Calculated properties

HSE06 on r2SCAN+rVV10 geometries predicts that In,Ta co-doped antipolar orthorhombic Pbca Hf0.5Zr0.5O2 with 3.12% In and 3.12% Ta on the cation sites (unstressed, disorder represented by a single Hf15Zr15InTaO64 quasirandom cell) (remark: not checked against measurements) has an E_HOMO − E_HOMO(polar Pca2_1 phase), anion-aligned of -0.12 eV and a CBO with respect to the polar Pca21 phase, aligned at the anions of -0.11 eV. HSE06 on r2SCAN+rVV10 geometries predicts that HfO2 with the monoclinic P21/c structure and dual cation substitution by Y (12.5%) and Nb (12.5%) (unstressed, disorder represented by a single Hf24Y4Nb4O64 quasirandom cell) (remark: not checked against measurements) has an E_HOMO − E_HOMO(polar Pca2_1 phase), anion-aligned of 0.02 eV and a CBO with respect to the polar Pca21 phase, aligned at the anions of -0.19 eV. HSE06 on r2SCAN+rVV10 geometries predicts that ZrO2 with the monoclinic P21/c structure and dual cation substitution by Gd (3.12%) and Nb (3.12%) (unstressed, disorder represented by a single Zr30GdNbO64 quasirandom cell) (remark: not checked against measurements; 4f levels left out) has an E_HOMO − E_HOMO(polar Pca2_1 phase), anion-aligned of -0.02 eV and a CBO with respect to the polar Pca21 phase, aligned at the anions of -0.08 eV. HSE06 on r2SCAN+rVV10 geometries gives Hf0.5Zr0.5O2:Nd (18.8 cat%) in the monoclinic P21/c phase with compensating V_O on 4.69% of sites (unstressed, disorder represented by a single Hf13Zr13Nd6O61 quasirandom cell) (remark: not checked against measurements; the polar phase is strongly distorted; a more distorted form of the stress-free monoclinic phase is lower; 4f levels left out) an E_HOMO − E_HOMO(polar Pca2_1 phase), anion-aligned of -0.07 eV and a CBO with respect to the polar Pca21 phase, aligned at the anions of 0.02 eV. HSE06 on r2SCAN+rVV10 geometries gives monoclinic (P21/c) ZrO2 with Al on 18.8% of the cation sites and compensating vacancies on 4.69% of the O sites (stress-free, one quasi-random Zr26Al6O61 cell) (remark: not checked against measurements; the polar phase is strongly distorted) an E_HOMO − E_HOMO(polar Pca2_1 phase), anion-aligned of 0.01 eV and a CBO with respect to the polar Pca21 phase, aligned at the anions of 0.06 eV. HSE06 on r2SCAN+rVV10 geometries gives monoclinic (P21/c) ZrO2 with Y on 12.5% of the cation sites and Ta on 12.5% of the cation sites (stress-free, one quasi-random Zr24Y4Ta4O64 cell) (remark: not checked against measurements) an E_HOMO − E_HOMO(polar Pca2_1 phase), anion-aligned of -0.03 eV and a CBO with respect to the polar Pca21 phase, aligned at the anions of -0.24 eV. HSE06 on r2SCAN+rVV10 geometries predicts that P42/nmc tetragonal Hf0.5Zr0.5O2, Co on 3.12% of cation sites, compensating O vacancies on 1.56% of O sites (unstressed, disorder represented by a single Zr16Hf15CoO63 quasirandom cell) (remark: not checked against measurements) has an E_HOMO − E_HOMO(polar Pca2_1 phase), anion-aligned of 0.07 eV and a CBO with respect to the polar Pca21 phase, aligned at the anions of 0.38 eV. HSE06 on r2SCAN+rVV10 geometries gives HfO2:Sc (12.5 cat%) in the monoclinic P21/c phase with compensating V_O on 3.12% of sites (unstressed, disorder represented by a single Hf28Sc4O62 quasirandom cell) (remark: not checked against measurements) an E_HOMO − E_HOMO(polar Pca2_1 phase), anion-aligned of 0.06 eV and a CBO with respect to the polar Pca21 phase, aligned at the anions of -0.27 eV. HSE06 on r2SCAN+rVV10 geometries gives Ga,Ta co-doped antipolar orthorhombic Pbca ZrO2 with 6.25% Ga and 6.25% Ta on the cation sites (unstressed, disorder represented by a single Zr28Ga2Ta2O64 quasirandom cell) (remark: not checked against measurements) an E_HOMO − E_HOMO(polar Pca2_1 phase), anion-aligned of -0.08 eV and a CBO with respect to the polar Pca21 phase, aligned at the anions of -0.21 eV. HSE06 on r2SCAN+rVV10 geometries predicts that Hf0.5Zr0.5O2 in the tetragonal P42/nmc phase with 3.12% gallium and 3.12% tantalum substitution on the cation sublattice (unstressed, disorder represented by a single Hf15Zr15GaTaO64 quasirandom cell) (remark: not checked against measurements) has an E_HOMO − E_HOMO(polar Pca2_1 phase), anion-aligned of -0.14 eV and a CBO with respect to the polar Pca21 phase, aligned at the anions of 0.15 eV. HSE06 on r2SCAN+rVV10 geometries gives the P21/c monoclinic phase of ZrO2 with Ti dopants occupying 18.8% of cation sites (unstressed, disorder represented by a single Zr26Ti6O64 quasirandom cell) (remark: not checked against measurements) an E_HOMO − E_HOMO(polar Pca2_1 phase), anion-aligned of 0.05 eV and a CBO with respect to the polar Pca21 phase, aligned at the anions of 0.19 eV. HSE06 on r2SCAN+rVV10 geometries gives HfO2:Zn (9.38 cat%) in the monoclinic P21/c phase with compensating V_O on 4.69% of sites (unstressed, disorder represented by a single Hf29Zn3O61 quasirandom cell) (remark: not checked against measurements) an E_HOMO − E_HOMO(polar Pca2_1 phase), anion-aligned of -0.08 eV and a CBO with respect to the polar Pca21 phase, aligned at the anions of 0.05 eV. HSE06 on r2SCAN+rVV10 geometries predicts that P21/c-phase Hf0.5Zr0.5O2 with 6.25% of cation sites La, 6.25% of cation sites Y and 3.12% of O sites vacant to compensate charge (unstressed, disorder represented by a single Hf14Zr14La2Y2O62 quasirandom cell) (remark: not checked against measurements) has an E_HOMO − E_HOMO(polar Pca2_1 phase), anion-aligned of 0.08 eV and a CBO with respect to the polar Pca21 phase, aligned at the anions of -0.34 eV. HSE06 on r2SCAN+rVV10 geometries gives W-doped t-HfO2 (P42/nmc) with 12.5% of cation sites substituted and 6.25% of cation sites vacant for charge compensation (unstressed, disorder represented by a single Hf26W4O64 quasirandom cell) (remark: not checked against measurements; the tetragonal cell is distorted, and is tetragonal only on average) an E_HOMO − E_HOMO(polar Pca2_1 phase), anion-aligned of -0.10 eV and a CBO with respect to the polar Pca21 phase, aligned at the anions of -0.37 eV. HSE06 on r2SCAN+rVV10 geometries gives antipolar orthorhombic (Pbca) HfO2 with Gd on 12.5% of the cation sites, Ti on 6.25% of the cation sites and compensating vacancies on 3.12% of the O sites (stress-free, one quasi-random Hf26Gd4Ti2O62 cell) (remark: not checked against measurements; the polar phase is strongly distorted; 4f levels left out) an E_HOMO − E_HOMO(polar Pca2_1 phase), anion-aligned of -0.07 eV and a CBO with respect to the polar Pca21 phase, aligned at the anions of 0.13 eV. HSE06 on r2SCAN+rVV10 geometries predicts that monoclinic (P21/c) ZrO2 with Y on 6.25% of the cation sites and Nb on 6.25% of the cation sites (stress-free, one quasi-random Zr28Y2Nb2O64 cell) (remark: not checked against measurements) has an E_HOMO − E_HOMO(polar Pca2_1 phase), anion-aligned of -0.02 eV and a CBO with respect to the polar Pca21 phase, aligned at the anions of -0.11 eV. HSE06 on r2SCAN+rVV10 geometries gives tetragonal (P42/nmc) HfO2 with La on 3.12% of the cation sites and Ta on 3.12% of the cation sites (stress-free, one quasi-random Hf30LaTaO64 cell) (remark: not checked against measurements; the tetragonal cell is distorted, and is tetragonal only on average) an E_HOMO − E_HOMO(polar Pca2_1 phase), anion-aligned of -0.14 eV and a CBO with respect to the polar Pca21 phase, aligned at the anions of 0.15 eV. HSE06 on r2SCAN+rVV10 geometries gives P42/nmc tetragonal ZrO2, Er on 18.8% of cation sites, compensating O vacancies on 4.69% of O sites (unstressed, disorder represented by a single Zr26Er6O61 quasirandom cell) (remark: not checked against measurements; the polar phase is strongly distorted; a more distorted form of the stress-free polar phase is lower; nearer to cubic than to tetragonal; 4f levels left out) an E_HOMO − E_HOMO(polar Pca2_1 phase), anion-aligned of 0.05 eV and a CBO with respect to the polar Pca21 phase, aligned at the anions of 0.43 eV. HSE06 on r2SCAN+rVV10 geometries gives antipolar orthorhombic (Pbca) Hf0.5Zr0.5O2 with Dy on 6.25% of the cation sites and compensating vacancies on 1.56% of the O sites (stress-free, one quasi-random Hf15Zr15Dy2O63 cell) (remark: not checked against measurements; 4f levels left out) an E_HOMO − E_HOMO(polar Pca2_1 phase), anion-aligned of -0.09 eV and a CBO with respect to the polar Pca21 phase, aligned at the anions of 0.05 eV. HSE06 on r2SCAN+rVV10 geometries gives Gd,Nb co-doped antipolar orthorhombic Pbca HfO2 with 3.12% Gd and 3.12% Nb on the cation sites (unstressed, disorder represented by a single Hf30GdNbO64 quasirandom cell) (remark: not checked against measurements; 4f levels left out) an E_HOMO − E_HOMO(polar Pca2_1 phase), anion-aligned of -0.13 eV and a CBO with respect to the polar Pca21 phase, aligned at the anions of -0.02 eV. HSE06 on r2SCAN+rVV10 geometries predicts that antipolar orthorhombic (Pbca) HfO2 with Yb on 18.8% of the cation sites and compensating vacancies on 4.69% of the O sites (stress-free, one quasi-random Hf26Yb6O61 cell) (remark: not checked against measurements; the polar phase is strongly distorted; a more distorted form of the stress-free polar phase is lower; the antipolar phase is strongly distorted; 4f levels left out) has an E_HOMO − E_HOMO(polar Pca2_1 phase), anion-aligned of 0.03 eV and a CBO with respect to the polar Pca21 phase, aligned at the anions of 0.12 eV. HSE06 on r2SCAN+rVV10 geometries predicts that Gd,Ta co-doped antipolar orthorhombic Pbca ZrO2 with 3.12% Gd and 3.12% Ta on the cation sites (unstressed, disorder represented by a single Zr30GdTaO64 quasirandom cell) (remark: not checked against measurements; 4f levels left out) has an E_HOMO − E_HOMO(polar Pca2_1 phase), anion-aligned of -0.13 eV and a CBO with respect to the polar Pca21 phase, aligned at the anions of -0.12 eV. HSE06 on r2SCAN+rVV10 geometries gives Gd/F co-substituted tetragonal Hf0.5Zr0.5O2 of space group P42/nmc, with Gd on 3.12% of cation sites and F on 1.56% of anion sites (unstressed, disorder represented by a single Zr16Hf15GdO63F quasirandom cell) (remark: not checked against measurements; 4f levels left out) an E_HOMO − E_HOMO(polar Pca2_1 phase), anion-aligned of -0.14 eV and a CBO with respect to the polar Pca21 phase, aligned at the anions of 0.06 eV. HSE06 on r2SCAN+rVV10 geometries gives HfO2 with the monoclinic P21/c structure and dual cation substitution by In (3.12%) and Nb (3.12%) (unstressed, disorder represented by a single Hf30InNbO64 quasirandom cell) (remark: not checked against measurements) an E_HOMO − E_HOMO(polar Pca2_1 phase), anion-aligned of 0.04 eV and a CBO with respect to the polar Pca21 phase, aligned at the anions of -0.06 eV. HSE06 on r2SCAN+rVV10 geometries gives P21/c-phase Hf0.5Zr0.5O2 with 6.25% of cation sites La, 3.12% of cation sites Ti and 1.56% of O sites vacant to compensate charge (unstressed, disorder represented by a single Zr15Hf14La2TiO63 quasirandom cell) (remark: not checked against measurements) an E_HOMO − E_HOMO(polar Pca2_1 phase), anion-aligned of 0.00 eV and a CBO with respect to the polar Pca21 phase, aligned at the anions of -0.29 eV. HSE06 on r2SCAN+rVV10 geometries predicts that Hf0.5Zr0.5O2:Cd (3.12 cat%) in the monoclinic P21/c phase with compensating V_O on 1.56% of sites (unstressed, disorder represented by a single Zr16Hf15CdO63 quasirandom cell) (remark: not checked against measurements) has an E_HOMO − E_HOMO(polar Pca2_1 phase), anion-aligned of -0.08 eV and a CBO with respect to the polar Pca21 phase, aligned at the anions of 0.32 eV. HSE06 on r2SCAN+rVV10 geometries gives P42/nmc-phase Hf0.5Zr0.5O2 (tetragonal) (unstressed, disorder represented by a single Hf16Zr16O64 quasirandom cell) (remark: not checked against measurements) an E_HOMO − E_HOMO(polar Pca2_1 phase), anion-aligned of -0.20 eV and a CBO with respect to the polar Pca21 phase, aligned at the anions of 0.03 eV. HSE06 on r2SCAN+rVV10 geometries gives cerium-doped o-HfO2 (Pbcn), dopant content 6.25% of cation sites (unstressed, disorder represented by a single Hf30Ce2O64 quasirandom cell) (remark: not checked against measurements) an E_HOMO − E_HOMO(polar Pca2_1 phase), anion-aligned of -0.33 eV and a CBO with respect to the polar Pca21 phase, aligned at the anions of -0.13 eV. HSE06 on r2SCAN+rVV10 geometries gives ZrO2:Mg (6.25 cat%) in the monoclinic P21/c phase with compensating V_O on 3.12% of sites (unstressed, disorder represented by a single Zr30Mg2O62 quasirandom cell) (remark: not checked against measurements) an E_HOMO − E_HOMO(polar Pca2_1 phase), anion-aligned of -0.11 eV and a CBO with respect to the polar Pca21 phase, aligned at the anions of -0.20 eV. HSE06 on r2SCAN+rVV10 geometries gives ZrO2:Ba (9.38 cat%) in the monoclinic P21/c phase with compensating V_O on 4.69% of sites (unstressed, disorder represented by a single Zr29Ba3O61 quasirandom cell) (remark: not checked against measurements; the polar phase is strongly distorted) an E_HOMO − E_HOMO(polar Pca2_1 phase), anion-aligned of 0.00 eV and a CBO with respect to the polar Pca21 phase, aligned at the anions of -0.12 eV. HSE06 on r2SCAN+rVV10 geometries gives monoclinic (P21/c) HfO2 with Si on 6.25% of the cation sites, with the dopants filling adjacent cation planes in turn, normal to the polar phase's b axis (stress-free, Hf30Si2O64 cell) (remark: not checked against measurements) an E_HOMO − E_HOMO(polar Pca2_1 phase), anion-aligned of 0.06 eV and a CBO with respect to the polar Pca21 phase, aligned at the anions of -0.23 eV. HSE06 on r2SCAN+rVV10 geometries predicts that HfO2:Gd (6.25 cat%) in the monoclinic P21/c phase with compensating V_O on 1.56% of sites (unstressed, disorder represented by a single Hf30Gd2O63 quasirandom cell) (remark: not checked against measurements; 4f levels left out) has an E_HOMO − E_HOMO(polar Pca2_1 phase), anion-aligned of 0.05 eV and a CBO with respect to the polar Pca21 phase, aligned at the anions of 0.58 eV.